Calculated properties

In3GaN4 in P-43m | PW91 (remark: doubtful: it includes the strain energy of another functional's geometry) | formation energy referenced to the F-43m phases of GaN and InN: 31.12 meV/atom
luzonite-type In0.25Ga0.75N | revPBE (remark: doubtful: it includes the strain energy of another functional's geometry) | formation energy referenced to the F-43m phases of GaN and InN: 37.44 meV/atom